Simulation summary

## Ba6RhCuAu2 in R3
DFT-r2SCAN results
Bader partial charge averaged over Ba sites: 1.00 e
Bader partial charge averaged over Rh sites: -1.86 e
Bader partial charge averaged over Cu sites: -1.25 e
Bader partial charge averaged over Au sites: -1.46 e

## YFeRuSi2 in I-4m2
DFT-r2SCAN results
Bader partial charge averaged over Y sites: 1.73 e
Bader partial charge averaged over Fe sites: 0.08 e
Bader partial charge averaged over Ru sites: -1.14 e
Bader partial charge averaged over Si sites: -0.34 e

## Ag<sub>4</sub>NiF<sub>6</sub> in P4/mnc
r²SCAN+U results
Bader partial charge averaged over Ag sites: 0.77 e
Bader partial charge averaged over Ni sites: 1.42 e
Bader partial charge averaged over F sites: -0.75 e

## C<sub>36</sub>H<sub>26</sub>Cl<sub>2</sub>N<sub>2</sub>O<sub>8</sub> in P-1
r²SCAN+rVV10 results
Bader partial charge averaged over C sites: 0.24 e
Bader partial charge averaged over H sites: 0.18 e
Bader partial charge averaged over O sites: -1.25 e
Bader partial charge averaged over N sites: -1.38 e
Bader partial charge averaged over Cl sites: -0.26 e

## MgAu<sub>14</sub>Ge in Amm2
DFT-r2SCAN results
Bader partial charge averaged over Mg sites: 1.65 e
Bader partial charge averaged over Au sites: -0.13 e
Bader partial charge averaged over Ge sites: 0.24 e

## Li4PbO4 in Cmcm
DFT-r2SCAN results
Bader partial charge averaged over Li sites: 0.89 e
Bader partial charge averaged over Pb sites: 1.90 e
Bader partial charge averaged over O sites: -1.36 e

## Sc<sub>2</sub>Rh<sub>5</sub>P<sub>2</sub> in P4/mmm
DFT-r2SCAN results
Bader partial charge averaged over Sc sites: 1.69 e
Bader partial charge averaged over Rh sites: -0.59 e
Bader partial charge averaged over P sites: -0.22 e

## CuNb<sub>4</sub>C<sub>2</sub>S<sub>4</sub> in P3m1
r²SCAN+rVV10 results
Bader partial charge averaged over Cu sites: 0.56 e
Bader partial charge averaged over Nb sites: 1.75 e
Bader partial charge averaged over C sites: -1.90 e
Bader partial charge averaged over S sites: -0.94 e